First-principles data

HISS predicts that V_O with 2 added H near the m-HfO2(001)/a-SiO2 interface (interface 1, 1.5 Å deep in the monoclinic HfO2) (remark: one site in one model; a metastable level in HSE06; the passivant doesn't stay bonded at the defect; includes a wider rearrangement of the stack; its depth differs with its charge; the same calculation in HSE06 missed its lab check) has a trap energy above the monoclinic HfO2 valence band, +4/+3 transition of 3.66 eV.